Simulation summary

Task: estimate the HISS result for an O vacancy decorated with NH near the interface of amorphous HfO2 on amorphous InGa3Zn2O8 (in the amorphous InGa3Zn2O8, 0.7 Å away from interface 1) (remark: one site in one model; a metastable level in HSE06; the passivant doesn't stay bonded at the defect; includes a wider rearrangement of the stack; the same calculation in HSE06 missed its lab check).
Answer: transition level above valence band of amorphous InGa3Zn2O8 (+4/+3) 2.74 eV and transition level above valence band of amorphous InGa3Zn2O8 (+2/+1) 2.48 eV